* a Si dangling bond (backed by three O) near the interface of SiO2 on Si(001), 3.1 Å into the amorphous SiO2 from interface 1, total charge 0, reaction: Si-Cl + H2O → Si-OH + HCl: r2SCAN (remark: one path at one site in one model; the reactants have a lower arrangement; the products have a lower arrangement; not checked against measurements) ΔE = E$_{final}$ − E$_{initial}$ -0.61 eV